compound & space group & theory & imaginary dielectric function ε_2 (interband only) at 0.5 eV & imaginary dielectric function ε_2 (interband only) at 0.75 eV & imaginary dielectric function ε_2 (interband only) at 1 eV & imaginary dielectric function ε_2 (interband only) at 1.25 eV & imaginary dielectric function ε_2 (interband only) at 1.5 eV & imaginary dielectric function ε_2 (interband only) at 2 eV \\
\hline
Mg₃Ga₁₃ & Amm2 & r2SCAN & 329 & 177 & 114 & 71 & 46 & 21 \\